First-principles data

gaseous Ni(C2Me2)(CO)3, C2Me2: 2-butyne
functional: PBE0-D3(BJ)
r_min(Ni–C), centre to ligand: 1.773 Å
longest center-to-ligand Ni-C distance: 2.174 Å
intrinsic atomic orbital (IAO) charge of the central Ni atom: 0.69 e
atoms-in-molecules (AIM) charge of the central Ni atom: 0.47 e

HfZrO4 (hafnium zirconium oxide) in Cmmm, Au_Zr defect
functional: r²SCAN with HSE06 band edges
remark: spin-orbit coupling matters here, and is left out; less sure for a partly filled d or f shell; a charge may not be stable; the host's gap may be too narrow
transition level ε(+/0) measured from the VBM: 1.80 eV
transition level ε(+/0) measured down from the CBM: 3.49 eV
transition level ε(0/-) measured from the VBM: 1.88 eV
transition level ε(0/-) measured down from the CBM: 3.42 eV